* AlCu<sub>4</sub>Ti<sub>5</sub> (P4/mmm), in the unit cell of Ti<sub>5</sub>Ru<sub>4</sub>Al: MACE-MPA-0 (machine-learned potential) elastic constant C11 118.0 GPa, elastic constant C12 109.7 GPa, elastic constant C13 118.1 GPa, elastic constant C33 119.2 GPa, elastic constant C44 80.09 GPa
* Be8HfSc3 (Fmmm): HSE06 density of states within about 0.4 eV of the Fermi level 0.444 states/eV per atom